Simulation summary

amorphous HfO2 slab, bare before O was replaced by 2 Cl at 7.5 per nm², recoil ejection of HfCl4 from the surface, whole HfCl4 group kicked away from the surface along its normal, ligands shared with neighbours included, 2 Hf-Cl and 1 Cl-Hf surface bonds, Hf 1.39 Å below the topmost atom, 1.19 nm² slab cell at 0 K, single trajectory, 5.693 eV recoil | r2SCAN molecular dynamics (remark: a learned potential made the glass) | magnetic moment within the HfCl4's atomic spheres (at 251.04 fs): 0.00 μB | magnetic moment within the HfCl4's atomic spheres (at 299.03 fs): 0.00 μB | magnetic moment within the HfCl4's atomic spheres (at 353.03 fs): 0.00 μB | magnetic moment within the HfCl4's atomic spheres (at 410.03 fs): 0.00 μB | magnetic moment within the HfCl4's atomic spheres (at 470.03 fs): 0.00 μB | magnetic moment within the HfCl4's atomic spheres (at 536.03 fs): 0.00 μB